First-principles data

| crystal | symmetry | functional | N(E) within ~0.4 eV of EF [states/eV per atom] |
|---|---|---|---|
| NbWSe4 | Pmn21, no. 31 | PBE+D3(BJ) | 0.410 |